Computed values

Formula, Space group, System, Theory, Remark, Result
silicon at the Σ17 (530)[001] symmetric tilt boundary of bcc Mo, -, 0.87 nm² per solute atom, r²SCAN, this method missed its lab check, "ΔE_seg for the most stable segregation site, bulk Mo substitutional reference (negative = attractive) -0.64 eV"
the aqueous equilibrium [SiO(OH)3]⁻ + C4H6O5 ⇌ [Si(C4H4O5)(OH)3]⁻ + H2O, -, "ligand, in any protonation state: L-malate", ωB97M-V/C-PCM//B3LYP-D4 with no outer waters, "not checked against measurements, and ωB97M-V/SMD's mean absolute error on binding constants is 8.1 log units", logarithm of the equilibrium constant (log_10 K) at 25 °C 12.4
dissociative electron attachment to gas-phase SiClBrI yielding SiBrI⁻ + Cl, -, -, PBE0-D3(BJ)//ωB97X-D3(BJ), not checked against measurements, minimum energy thermochemically required for the reaction at 0 K 1.34 eV
GaN(0001) (initially 0.75 ML NH2 + 0.25 ML NH3 filling the Ga top sites) with 8.6 F atoms per nm² in place of NH2, -, "reaction NH2(surface) + HF(g) → F(surface) + NH3(g), 1.05 nm² slab cell", RPBE//r²SCAN+rVV10, not checked against measurements; the polar slab has an unscreened field, average reaction energy from zero to this coverage -1.06 eV; interval-averaged reaction energy (coverage from 5.7/nm² to the current coverage) -0.68 eV
"(100)-oriented germanium (2×1 surface, 1 OH + 1 H on each dimer, all OH on one side of the dimer row)", -, "etch step (*Ge)2(*GeH)Ge(OH) + HCl(g) → (*Ge)2(*GeH)GeCl + H2O(g) (HCl replacing OH), at the Ge that starts bonded to O at 1.80, Ge at 2.44, Ge at 2.45 and Ge at 2.52 Å, whose 1.80 Å bond breaks, 1.28 nm² cell", HSE06-D3(BJ)//r²SCAN+rVV10 with a ωB97M-V cluster correction, r2SCAN+rVV10 missed its lab check on barriers; a higher saddle may lie on the way; the saddle covers only a later part of the step; the saddle covers only part of the step, energy barrier for the back reaction from the adsorbed product complex 0.71 eV
zincblende boron arsenide, -, "H_As, 1 x 10^20 uncharged defects per cm³, hydrogen relaxed away from the ideal site", r²SCAN + T-matrix and Boltzmann transport, this method missed its lab check, κ_lat at 300 K with the defects modeled as pure mass disorder 215 W/m·K; κ_lat at 300 K with the defect modeled as a pure force-constant perturbation 95.3 W/m·K
low quartz (silica), -, "V_O, q = +1, S = 1/2, approximately C1 symmetry", DD-PBE0 on HSE06 geometries, this charge is never the stable one, total oxygen spin population 0.25 electrons; total silicon spin population 0.75 electrons
non-crystalline In–Ga–Zn oxide with [In]:[Ga]:[Zn] = 4:2:3, -, "Ga atom (bonded to 4 O; 2.44 Å from the defect) at an O vacancy holding one H (charge -1; as H on metal; the missing O was bonded to 2 In and 2 Ga; nearest metals In at 1.5 Å, Zn at 1.7 Å, In at 2.3 Å, Ga at 2.8 Å and Ga at 3.7 Å)", HSE06 on r²SCAN geometries, "such values missed their lab check; a learned potential made the glass; metals trap two of the electrons, and in HSE06 such forms are almost never as stable as charge +1", gallium-71 quadrupolar coupling C_Q 20.4 MHz
adsorbed cyclic CH(CH2CH3)CH2CH2CH2CH2 on the CoAl(110) surface exposing both Al and Co, -, -, r²SCAN+rVV10//rev-vdW-DF2, the same calculation in rev-vdW-DF2 missed its lab check; the slab's lower magnetic state isn't used, adsorption energy E_ads (negative = bound) -0.85 eV; formation energy referenced to gas-phase CH4 and H2 4.42 eV
Co at the Σ7 (21-30)[0001] symmetric tilt grain boundary in hcp Ru, -, "sitting substitutionally on Ru positions, solute excess counted as 3.28 solute atoms per nm²", LDA + Landauer transport, the same calculation in r2SCAN missed its lab check on pure metals' clean boundaries; what a magnetic solute adds depends strongly on the functional; the functionals differ on the solute's moment; may not be converged, increase in resistance-area product over the clean boundary 0.016 fΩ m²; RA product 0.589 fΩ m²; mean electron reflectivity 46.3 %; areal Landauer conductance 0.7858 ×10¹⁵ S/m²
near-interface oxygen vacancy in a-Al2O3/a-InGa3Zn2O8, -, "site in the amorphous Al2O3 film, 4.0 Å off interface 2, CN = 3 (Al)", TASK, one site in one model; a metastable level in HSE06; the same calculation in HSE06 missed its lab check, (+1/0) charge transition level above the VBM of amorphous InGa3Zn2O8 2.36 eV
monoclinic HfO2, P21/c, "Al on Hf's site next to Si on Hf's site, charge -1", r²SCAN, such values missed their lab check, "defect-induced change in the 1s binding energy of one oxygen atom 3.0 Å from the center of the defect (initial-state model, relative to the perfect crystal) 0.27 eV; defect-induced change in the 1s binding energy of one oxygen atom 3.4 Å from the center of the defect (initial-state model, relative to the perfect crystal) -0.80 eV; defect-induced change in the 1s binding energy of one oxygen atom 3.5 Å from the center of the defect (initial-state model, relative to the perfect crystal) -0.29 eV; defect-induced change in the 1s binding energy of one oxygen atom 3.8 Å from the center of the defect (initial-state model, relative to the perfect crystal) -0.96 eV; defect-induced change in the 1s binding energy of one oxygen atom 4.4 Å from the center of the defect (initial-state model, relative to the perfect crystal) -0.92 eV; defect-induced change in the 1s binding energy of one oxygen atom 6.0 Å from the center of the defect (initial-state model, relative to the perfect crystal) -0.44 eV"
Si (silicon), -, "Nb_i, charge +2, spin 3/2, about Td symmetry, nucleus: Nb with 10 Si at 2.49 to 2.79 Å, part of the defect and with the most spin", r²SCAN on HSE06 geometries, "transition-metal guests' couplings missed their lab check; sensitive to the k-mesh; much of the isotropic part may be the PAW potential's error; the PAW potential put a test molecule's isotropic part far off; the orbital term is left out, and may be large; in a test radical the isotropic part was over 25% off the all-electron value", ⁹³Nb isotropic hyperfine coupling constant -61.3 MHz
hydroxylated w-ZnO(0001) with a bridging OH coverage of 5.6 nm⁻², -, "O atom (bonded to C, and to Zn of the surface) of intact adsorbed acetic acid, surface coverage 0.92 nm⁻²", PBEsol ΔSCF on r²SCAN+rVV10 geometries, "the slab has an unscreened polarization field; the slab's own field lowers the top's lines by roughly 0.2 eV against the substrate's; at best metastable, as a reacted form is lower; a bond of the surface opens", "O 1s core-level binding energy (CLBE, from the surface's pre-adsorption vacuum level, aligned to one measured peak) 533.93 eV; O 1s binding energy shift relative to the substrate peak 0.40 eV"
the gas-phase reaction SCl2 → SCl + Cl, -, -, ωB97M-V//PBE0-D3(BJ), not checked against measurements, bond dissociation enthalpy (BDE) at 298 K 257.5 kJ/mol; Gibbs free energy of reaction at 298 K and 1 bar 222 kJ/mol; Gibbs free energy of reaction at 500 K and 1 bar 197 kJ/mol; Gibbs free energy of reaction at 700 K and 1 bar 172 kJ/mol
gas-phase reaction RuCpEt(CO)2 + HF → RuEtF(CO)2 + CpH, -, -, CCSD(T)//PBE0-D3(BJ), not checked against measurements, "molar enthalpy of reaction, Δ_rH_m, at 298 K 170.8 kJ/mol"